{"compound": "ZrSc7Sn4", "space_group": "I-42m", "method": "r²SCAN+SOC", "E_f [eV/atom]": -0.7}